DD-PBE0 on HSE06 geometries predicts that the (V_As + V_Ga) complex in gallium(III) arsenide (charge -1, spin 1/2, about Cs symmetry, nucleus: Ga with 3 As at 2.47 Å, with the most spin) (remark: this charge is never the stable one; the isotropic part lacks core polarization) has an isotropic ⁶⁹Ga hyperfine coupling a of 956 MHz and an axial ⁶⁹Ga hyperfine coupling b (A∥ = a + 2b) of 69.0 MHz.
r2SCAN+rVV10 predicts that the reaction [C5H7O2]* + MoCl5 → Cl* + [C5H7O2]MoCl4* at a full inhibitor layer of acetylacetone (enol) (bound by Hacac + OH* → C5H7O2* + H2O; 3.3 per nm²), less one molecule per cell, on amorphous HfO2 film surface with an areal OH density of 6.7/nm² (1.19 nm² cell) (remark: its electronic state is in doubt; one patch of a glass that a learned potential made) has a Bader charge of the reacting Hf atom at the transition state of 2.70 e, a Bader charge of the reacting O atom at the transition state of -1.16 e, a Bader charge of the reacting Mo atom at the transition state of 2.10 e and a Bader charge of the reacting Cl atom at the transition state of -0.75 e.
r2SCAN gives a Zn atom (bonded to 5 O; 3.66 Å from the defect) at an O vacancy holding two H (charge 0; as two H on metals; the missing O was bonded to 1 In, 1 Ga and 1 Zn; nearest metals Zn at 1.9 Å, Ga at 1.9 Å, In at 2.3 Å, Zn at 3.4 Å and Zn at 3.5 Å) in amorphous indium gallium zinc oxide with an atomic ratio of In:Ga:Zn = 5:1:6 (remark: not checked against measurements; a learned potential made the glass; with the core hole its sign may differ) an initial-state Zn 1s binding-energy shift (relative to its element's mean in the defect-free film) of -0.03 eV and an initial-state Zn 1s binding-energy shift (relative to the same atom without the defect) of 0.00 eV.
optB88-vdW//rev-vdW-DF2 predicts that COH(ads) → CO(ads) + H(ads) on Si-terminated IrSi(011) (axes b < a < c) (remark: not checked against measurements) has a reaction energy (each species adsorbed separately) of -0.99 eV.
r2SCAN+rVV10//PBE0-D3(BJ) gives the gas-phase reaction Ni(Me-amd)2 → Ni(CH3NC(CH3)NCH2) + HMe-amd (HMe-amd: N,N'-dimethylacetamidine, Me-amd: N,N'-dimethylacetamidinate) (remark: the same calculation in ωB97M-V missed its lab check on main-group barriers; the saddle lies below the separated products; a bond opens before this saddle, over an unknown barrier) an activation enthalpy at 298 K (one step) of 193.5 kJ/mol.
r2SCAN+rVV10 predicts that Au cluster with 5 atoms on Cu(100) (lowest form found, unreacted with the surface) (remark: this method missed its lab check; a larger cell may hold a lower, longer shape) has a binding energy per atom against isolated adatoms (positive if bound) of 0.13 eV, an energy to detach one atom as an isolated adatom of 0.22 eV, an energy per atom relative to the bulk metal of -0.09 eV, a binding energy per atom against free atoms (positive if bound) of 3.91 eV and an energy to split into adsorbed clusters of 3 and 2 atoms of 0.15 eV.
HSEsol gives Ga on Zn's site next to a vacancy of In in InGaZnO4 (P2/m) (with its cations ordered, in its lowest form at each charge) (remark: the supercell may bias an open shell's anisotropy; not checked against measurements) a lowest principal value of the elastic dipole (positive if it expands the crystal) (charge -1, Fermi level at the valence band top) of -4.1 eV, a middle principal value of the elastic dipole (positive if it expands the crystal) (charge -1, Fermi level at the valence band top) of -0.4 eV and a highest principal value of the elastic dipole (positive if it expands the crystal) (charge -1, Fermi level at the valence band top) of 1.7 eV.
r2SCAN + Boltzmann transport with electron-phonon scattering predicts that LiRhIn2 (Fm-3m) (remark: this method missed its lab check) has a phonon-limited resistivity at 295 K of 8.58 μΩ cm and an electron mean free path at 295 K, as ρλ over the phonon-limited resistivity of 11.0 nm.
r2SCAN gives La_Si in silicon a unpaired electrons (charge +1) of 0.0, a unpaired electrons (charge 0) of 1, a unpaired electrons (charge -1) of 0.0 and a local moment on the La atom (charge 0, in its PAW sphere) of 0.03 μB.
ωB97X-D3(BJ) predicts that the ligand redistribution SiH2I2(g) + Al(CH3)3(g) → SiH2ICH3(g) + Al(CH3)2I(g) has a Si-I distance (reacting bond in the first reactant) of 2.41 Å, a Si-I Mayer bond order (reacting bond in the first reactant) of 1.18, a Hirshfeld charge on the Si in the first reactant of 0.24 e, a Al-C distance (reacting bond in the second reactant) of 1.96 Å, a Al-C Mayer bond order (reacting bond in the second reactant) of 1.05 and a Hirshfeld charge on the Al in the second reactant of 0.59 e.
ωB97M-V without VV10//ωB97X-D3(BJ) gives gaseous SiH2(NMe2)2 (name: bis(dimethylamino)silane) (remark: not checked against measurements) a mean static electronic polarizability of 14.3 Å³.
transition-state theory on HSE06-D3(BJ)//r2SCAN+rVV10 gives the reaction [C2H2N3]* + HfCl4 → Cl* + [C2H2N3]HfCl3 at a full inhibitor layer of 1,2,4-triazole (bound by triazole + NH2* → C2H2N3* + NH3; 3.4 per nm²), less one molecule per cell, on amorphous Si3N4 with surface densities of 4.3 NH2 and 4.3 NH per nm² (1.16 nm² cell, gas at 10 Pa) (remark: not checked against measurements; from a constrained structure, not a true saddle; its edge-sharing tetrahedra may be unusually reactive; one patch of a glass that a learned potential made; the slab has a lower form; with estimated vibrations) a log10 of the net rate per site in s⁻¹, ignoring competing reactions (150 °C) of -12.7, a log10 of the net rate per site in s⁻¹, ignoring competing reactions (250 °C) of -7.8 and a log10 of the net rate per site in s⁻¹, ignoring competing reactions (350 °C) of -4.4.
DD-PBE0 on HSE06 geometries gives interstitial C next to interstitial H in C (Fd-3m) (charge 0, spin 1/2, about Cs symmetry, nucleus: C with 1 H at 1.01 Å and 3 C at 1.32 to 1.44 Å, part of the defect, 1.32 Å from the atom with the most spin) an isotropic ¹³C hyperfine coupling a of -25.4 MHz, an axial ¹³C hyperfine coupling b (A∥ = a + 2b) of -2.40 MHz and a net spin on the atom (in its Voronoi cell) of 0.003 electrons.
RPBE//rev-vdW-DF2 predicts that atomic Ru adsorbed on Ru(10-11) (remark: the same calculation in rev-vdW-DF2 missed its lab check) has a formation energy (against Ru(s)) of 0.70 eV.
r2SCAN+rVV10 gives Pca2₁ Hf0.5Zr0.5O2 with 3.12% Y on cation sites and 1.56% H on anion sites (stress-free, one quasi-random Zr16Hf15YO63H cell) a mean Born effective charge of Y of 3.90 e, a mean Born effective charge of Hf of 5.24 e, a mean Born effective charge of Zr of 5.31 e, a mean Born effective charge of O of -2.64 e and a mean Born effective charge of H of -0.95 e.
r2SCAN+rVV10//rev-vdW-DF2 gives the reaction (Cp)* → CHCHCHCHCH* on Rh(111) precovered with 3.0 I per nm² (1.01 nm² cell) (remark: the same calculation in rev-vdW-DF2 missed its lab check on clean surfaces' barriers; the slab's lower magnetic state isn't used) an activation barrier from the adsorbed reactant of 1.28 eV, a reverse activation barrier from the adsorbed product of 0.84 eV and an energy of the transition state less that on the clean surface, both relative to the gas of 0.28 eV.
HSE06 predicts that wurtzite-type AlN with calcium substituted on 25% and silicon on 25% of the cation sites (stress-free, one quasi-random Al24Ca12Si12N48 cell, single domain) (remark: not checked against measurements) has a piezoelectric constant e31 of -0.52 C/m², a piezoelectric constant e15 of -0.20 C/m² and a piezoelectric constant e31,f of a clamped film of -0.91 C/m².
DD-r2SCAN gives interstitial O in alpha-quartz SiO2 (P3221) (net spin 1 μB at charge -1 and 0 μB at charge -2, in a metastable form at charge -2) (remark: such values missed their lab check) a relaxation energy (charge -1, from the geometry of charge -2) of 2.16 eV and a relaxation energy (charge -2, from the geometry of charge -1) of 2.51 eV.
rev-vdW-DF2 gives CH3CN* → CH2CN* + H* on Mo(110) (remark: not checked against measurements) a reaction energy (each species adsorbed separately) of 0.23 eV.
PBEsol ΔSCF on r2SCAN geometries gives an Al atom (bonded to 5 O at 1.80 to 2.06 Å and 1 N at 1.99 Å; 2.1 Å into the amorphous Al2O3 from the electrode's outer plane) in a stack of a-Al2O3 between two TaN(001) contacts (4.8 extra O/nm²) (remark: atoms' shifts narrowly missed their lab check; one small model of the interface; the stack has a lower, rebuilt form; the oxide's binding energies are probably too high) a core-level Al 2p binding energy (from the Fermi level, calibrated to one measured line) of 75.00 eV.
HSE06 predicts that the (V_Si + H_i) complex in 3C-silicon carbide (#216) (3C polytype, charge -1, spin 1, about C3v symmetry, nucleus: Si with 4 C at 1.83 to 1.91 Å, 1.83 Å from the atom with the most spin, mean of 6 alike) (remark: the isotropic part lacks core polarization) has a principal ²⁹Si hyperfine value (smallest in size) of 10.3 MHz, a principal ²⁹Si hyperfine value (middle in size) of 11.2 MHz and a principal ²⁹Si hyperfine value (largest in size) of 12.0 MHz.
ωB97M-V//ωB97X-D3(BJ) gives gaseous AlMe2Br (name: bromodimethylaluminium) (remark: not checked against measurements) an adiabatic electron affinity of 0.31 eV and an anion vertical detachment energy of 1.26 eV.
rev-vdW-DF2//r2SCAN+rVV10 gives the reaction Mo(cht)(CO)3 → C10H7MoO3* + H* (by C-H scission, on the surface's metal atoms; Mo(cht)(CO)3 = tricarbonyl(cycloheptatriene)molybdenum) at a full inhibitor layer of butanal (bound by butanal → C4H7O* + ½ H2; 5.6 per nm²) on bare (100) face of TiN (1.78 nm² cell) (remark: not checked against measurements; a product has no bond to the surface, and might desorb; its electronic state is in doubt) a reaction energy (from the separated reactants to the adsorbed products) of 2.04 eV.
rev-vdW-DF2 gives an ordered monolayer of the thiol C11H25NS (R-SH → RS* + ½ H2, R = 11-aminoundecyl) on clean Au(111) (5.49 molecules per nm², 2 per cell) (remark: this kind of calculation missed its lab check; without the metal adatoms that real thiolates bind; such changes were mostly too negative; without the herringbone reconstruction) a change in work function on coating of -0.75 eV.
r2SCAN predicts that Sn on the Al site at the (101)[010] symmetric tilt grain boundary in θ-CuAl2 (substituting on the most compressed Al site, one solute atom per 0.92 nm²) (remark: not checked against measurements; a lower structure of the clean boundary exists) has a segregation energy from a substitutional site in bulk CuAl2 (negative if bound) of 0.46 eV.
TASK on r2SCAN geometries gives zirconium-doped β-Ga2O3 (C2/m) at a doping level of 6.3×10²⁰ cm⁻³ (1.67% of the gallium sites) (periodic array of neutral dopants, site beside 6 O, at the undoped r2SCAN lattice, no spin-orbit coupling) (remark: not checked against measurements) a shift of the valence band edge on doping (aligned at the host's cores) of -0.028 eV, a spectral weight kept by the valence band edge of 97 %, a share of the valence band edge on Zr of 0.0 %, a shift of the conduction band edge on doping (aligned at the host's cores) of 0.008 eV, a spectral weight kept by the conduction band edge of 98 % and a share of the conduction band edge on Zr of 0.3 %.
r2SCAN-D4//ωB97X-D3(BJ) predicts that the gas-phase DEA pathway of CF3CH2OH with CF3CH2⁻ as the ionic fragment and OH as the neutral fragment (parent molecule: 2,2,2-trifluoroethanol) (remark: not checked against measurements) has a thermochemical threshold energy at 0 K of 2.44 eV.
HSE06 ΔSCF gives a Si atom (bonded to 4 O at 1.58 to 1.74 Å; 2.3 Å from the defect's centre; 2.4 Å into the amorphous SiO2 from the interface) at interstitial H (charge +1; 1.3 Å into the amorphous SiO2 from the interface) in a stack of SiO2 on (110) silicon (remark: atoms' shifts narrowly missed their lab check; one small model of the interface; the frozen core made Si's shifts 12% too large in test molecules) a core-level Si 2p binding-energy shift (relative to the same atom without the defect) of 1.32 eV.
BEEF-vdW on rescaled rev-vdW-DF2 geometries predicts that substitutional Ni at a site 1.5 Å below the W(100) surface (remark: the same calculation in rev-vdW-DF2 missed its lab check on pure metals) has a substitution energy (Ni taken from ferromagnetic solid Ni, W returned to solid W) of 0.89 eV and a segregation energy (from the like site 4.6 Å deep, negative if this site is favored) of -0.28 eV.
ωB97M-V//ωB97X-D3(BJ) gives the gas-phase dissociation SiF3(OtBu)⁺ → SiF3⁺ + OtBu (remark: not checked against measurements) a dissociation energy at 0 K of 4.41 eV.
PBEsol predicts that monoclinic HfO2, space group P21/c, doped with nickel (9.38% of cation sites) and containing 4.69% compensating oxygen vacancies (stress-free, one quasi-random Hf29Ni3O61 cell) (remark: not checked against measurements; the gap is narrow, which makes responses unsure; an electronic state is unsure) has a mean optical permittivity of 5.01.
ωB97M-V without VV10//ωB97X-D3(BJ) gives gaseous MoF3Cl3 (name: trichlorotrifluoromolybdenum) a dipole moment of 0.92 D.